DFT results

Within PBEsol, ordered Nb3In0.25Al0.75 (Pmmm, no. 47) (uniaxially strained by +0.75% along [010]) (remark: doubtful: the average over energy may be far from the value at the Fermi level itself, and can even change the other way) is found to have a density of states within about 0.4 eV of the Fermi level of 1.192 states/eV per atom.
ordered PbSi2.5Ge1.5C2 (R3m, no. 160) (P = 1 GPa) was studied in GFN1-xTB (tight binding), where its density of states within about 0.4 eV of the Fermi level equals 0.214 states/eV per atom.
Within rMS-RPBEl, the Pt-Pd-Fe compound PtPd3Fe4 (I4/mmm, no. 139) (spins antiparallel between neighbouring (100) planes) is found to have a density of states within about 0.4 eV of the Fermi level of 0.916 states/eV per atom and a largest spin moment on one atom of 2.952 μB.
the Fe-Ir compound FeIr3 (Pm-3m, no. 221) (uniaxially strained by +1.6% along [001]) was studied in BEEF-vdW, where its density of states within about 0.4 eV of the Fermi level equals 1.123 states/eV per atom, its largest spin moment on one atom equals 2.725 μB, its energy relative to the unstrained cell equals 3.220 meV/atom and its uniaxial stress, positive in tension equals 4.550 GPa.
Within OFR2, TiMoGe (titanium molybdenum germanide) (Pnma, no. 62) (P = 5 GPa) is found to have a density of states within about 0.4 eV of the Fermi level of 0.515 states/eV per atom.
Sn3Ge7Si2 (Cm, no. 8) was studied in optB88-vdW, where its density of states within about 0.4 eV of the Fermi level equals 0.137 states/eV per atom.
Within TASK, Sr3Li2Fe2O5Se2 (I4/mmm, no. 139) is found to have a density of states within about 0.4 eV of the Fermi level of 0.126 states/eV per atom, a spin polarisation near the Fermi level of -67.74 % and a largest spin moment on one atom of 4.163 μB.
Within r2SCAN, ordered Mg0.5Cd0.5Zn2Rh4Si (I4/mmm, no. 139) (shear strain of +1.5% between the [001] and [100] directions) is found to have a density of states within about 0.4 eV of the Fermi level of 0.314 states/eV per atom, an energy relative to the unstrained cell of 0.997 meV/atom and a shear stress of 1.557 GPa.
Within PBEsol, SrLaCu2Ge12 (strontium lanthanum copper germanide) (I4/mmm, no. 139) (ε_biax = -1% in the (100) plane) is found to have a density of states within about 0.4 eV of the Fermi level of 0.442 states/eV per atom, an energy relative to the unstrained cell of -1.004 meV/atom and a mean in-plane stress, positive in tension of 0.529 GPa.
Within r2SCAN, Ba4Li8SnBiAs6 (I-42m, no. 121) is found to have a density of states within about 0.4 eV of the Fermi level of 0.385 states/eV per atom.
Within PBEsol, Hf2MnPt9 (P4/mmm) (spins alternating (001) planes) is found to have a density of states within about 0.4 eV of the Fermi level of 0.505 states/eV per atom, a largest spin moment on one atom of 3.959 μB and an energy relative to the ferromagnetic start of -9.52 meV per Mn atom.
Within r2SCAN, the Ta-Mo-Ni-Al compound TaMoNiAl9 (R3, no. 146) (P = 10 GPa) is found to have a density of states within about 0.4 eV of the Fermi level of 0.411 states/eV per atom.